First-principles data

Within r2SCAN meta-GGA, a substitutional C impurity at the O site next to a substitutional F impurity at the O site in monoclinic HfO$_2$ (P2$_1$/c) (charge +2, at a 3-fold site of O, C1 symmetry, atom: the defect's F, with 3 Hf and 4 O as neighbours) is found to have a single-atom (Einstein) wavenumber (stiffest axis, with all other atoms held) of 447 cm-1, a single-atom (Einstein) wavenumber (middle axis, with all other atoms held) of 367 cm-1 and a single-atom (Einstein) wavenumber (softest axis, with all other atoms held) of 234 cm-1.